a (001)-oriented V$_4$Pd$_5$ surface [#139] (5.5 Å thin film) was studied in GGA-PBEsol, where its density of states within about 0.2 eV of the Fermi level equals 1.260 states/eV per atom.
terbium hexaboride [#221] was studied in GGA-PBEsol (remark: doubtful), where its density of states within about 0.2 eV of the Fermi level equals 1.204 states/eV per atom.
Within r2SCAN+SOC, a (10$\bar{1}$1)-oriented Pt$_2$CuIn$_4$ surface [#166] (11.0 Å thin film) is found to have a density of states within about 0.2 eV of the Fermi level of 0.392 states/eV per atom.
Within DFT-LDA, a (110)-oriented ordered NbW$_{0.5}$Mo$_{0.5}$ surface [#225] (4.5 Å thin film) is found to have a density of states within about 0.2 eV of the Fermi level of 1.491 states/eV per atom.
A (010) film of Ta5Ru (about 14 Å thick ({110} on the underlying cubic axes)) was studied in GGA-PBEsol, where its density of states within about 0.2 eV of the Fermi level equals 0.879 states/eV per atom.
Within GGA-PBEsol, ScMoC$_2$ [#194] is found to have a density of states within about 0.2 eV of the Fermi level of 0.624 states/eV per atom, a shear modulus (Hill average) of 112.7 GPa, a Young's modulus (Hill average) of 295.2 GPa, an elastic constant C11 of 452.0 GPa, an elastic constant C12 of 129.3 GPa and an elastic constant C13 of 186.9 GPa.
a (001)-oriented Ti$_6$CrGa$_5$ surface [#71] (12.0 Å thin film) was studied in HSE, where its density of states within about 0.2 eV of the Fermi level equals 0.757 states/eV per atom.
Within BLYP, the (11-20) surface of SrAgBi [R-3m] (10.0 Å film) is found to have a density of states within about 0.2 eV of the Fermi level of 0.228 states/eV per atom.